First-principles data

| Formula | Symmetry | System | Functional | Result |
|---|---|---|---|---|
| zinc-blende InP | F-43m | Ga interstitial migration, q=+3 | HSE | 3D migration energy barrier Em 1.45 eV |
| (10-11) Hf2Ru3Sb2 surface | R3m | outermost layer Hf, subsurface Ru, Sb, Ru, Hf and Ru, from the bulk band edges | HSE | valence band maximum below the vacuum level 3.25 eV |
| zinc-blende GaAs | F-43m | interstitial Zn | r²SCAN with HSE06 band edges | N_unpaired (q = +2) 0.00; N_unpaired (q = +1) 1; N_unpaired (q = 0) 0.00 |
| BaGe4O9 | P321 | Sb on Ge's site, site 1a at 0 0 0 | r²SCAN with HSE06 band edges | N_unpaired (q = +1) 0.00; N_unpaired (q = 0) 1; N_unpaired (q = -1) 0.00 |